crystal  space group  case  method  density of states within about 0.4 eV of the Fermi energy [states/eV per atom]
Ti3AuC  Pm-3m  neutral gold interstitial, simulation box of 40 atoms  PBEsol  0.760